According to r²SCAN+rVV10, (NH4)2PaF7 [P21/c] has a ⟨V_Bader⟩(N) of 14.9 Å³, a ⟨V_Bader⟩(H) of 2.5 Å³, a ⟨V_Bader⟩(Pa) of 13.7 Å³ and a ⟨V_Bader⟩(F) of 14.0 Å³. According to r2SCAN, LaYPd5Si2 [P4/mmm] has a ⟨V_Bader⟩(La) of 18.4 Å³, a ⟨V_Bader⟩(Y) of 15.0 Å³, a ⟨V_Bader⟩(Pd) of 19.3 Å³ and a ⟨V_Bader⟩(Si) of 15.1 Å³. At the r2SCAN level, Al₂InRhSc₃Ge₂ [Amm2] shows a ⟨V_Bader⟩(Sc) of 11.8 Å³, a ⟨V_Bader⟩(Rh) of 29.9 Å³, a ⟨V_Bader⟩(In) of 21.4 Å³, a ⟨V_Bader⟩(Al) of 9.4 Å³ and a ⟨V_Bader⟩(Ge) of 28.7 Å³. At the r2SCAN level, TmDy₂Li₃Se₆ [C2/m] shows a ⟨V_Bader⟩(Li) of 4.1 Å³, a ⟨V_Bader⟩(Dy) of 16.1 Å³, a ⟨V_Bader⟩(Tm) of 14.9 Å³ and a ⟨V_Bader⟩(Se) of 35.8 Å³.